Q: What does r2SCAN+rVV10 give for a Cl atom (bonded to Cl, and to Hf of the surface) of intact adsorbed Cl2 on hydroxylated monoclinic HfO2(-111) surface (2.3 terminal OH/nm², 2.3 bridging OH/nm²) (coverage = 0.76/nm2)?
A: The d(Cl–Cl) is 2.09 angstrom, the Cl–Hf(surf) bond length is 3.08 angstrom and the z coordinate relative to the highest non-hydrogen atom of the slab without adsorbate is 1.0 angstrom.

Task: estimate the r2SCAN+rVV10 result for a Cl atom (bonded to Cl; accepting an H bond from N) of intact adsorbed Cl2 on amorphous Si3N4 with 4.3 NH2 and 4.3 NH per nm² (coverage 0.86 per nm²) (remark: one small patch, and a learned potential made the glass; the surface is metastable, as it has a lower form).
Answer: d(Cl–Cl) 2.27 angstrom, d(H···A) of the H-bond accepted from N 2.34 angstrom and z coordinate relative to the highest non-hydrogen atom of the slab without adsorbate 0.9 angstrom